First-principles data

According to r2SCAN, triclinic Cu₄ZrO₄ (P1̄, triclinic) has an enthalpy of formation of -1.48 eV/atom.
At the r2SCAN+rVV10 level, Gd2RuO5 (C2/m) shows an enthalpy of formation of -2.85 eV/atom.
According to r2SCAN, trigonal Cu₂GaGe (P3̄m1, trigonal) has an enthalpy of formation of -0.04 eV/atom.
According to r2SCAN, orthorhombic FeAlSi (Cmce, orthorhombic) has an enthalpy of formation of -0.11 eV/atom.
At the r2SCAN level, cubic Ti₆AlSb (Pm3̄, cubic) shows an enthalpy of formation of -0.34 eV/atom.
At the r2SCAN level, hexagonal AlB (P6̄m2, hexagonal) shows an enthalpy of formation of -0.02 eV/atom.
At the r2SCAN+rVV10 level, monoclinic Bi₂NiS₅ (P2/m, monoclinic) shows an enthalpy of formation of -0.36 eV/atom.
At the r2SCAN level, trigonal Ru₃H (P3̄m1, trigonal) shows an enthalpy of formation of 0.12 eV/atom.
According to r2SCAN+rVV10, chalcopyrite BeGeAs₂ has an enthalpy of formation of -0.24 eV/atom.
According to r2SCAN, orthorhombic Y₂Co₃ (Cmce, orthorhombic) has an enthalpy of formation of -0.12 eV/atom.
According to r2SCAN, monoclinic Sr₂Zn₂TiN₄ (C2/m, monoclinic) has an enthalpy of formation of -0.79 eV/atom.
According to r2SCAN+rVV10, triclinic Sn₂NbTe₆ (P1, triclinic) has an enthalpy of formation of -0.25 eV/atom.